| formula | space group | functional | remark | ΔE<sub>mix</sub> vs. P-62m Sr<sub>2</sub>H<sub>3</sub>NO<sub>6</sub> and P-62m Ba<sub>2</sub>H<sub>3</sub>NO<sub>6</sub> [meV atom⁻¹] |
|---|---|---|---|---|
| BaSrH3NO6 | P-6 | HSEsol | doubtful: it includes the strain energy of another functional's geometry | 2.831 |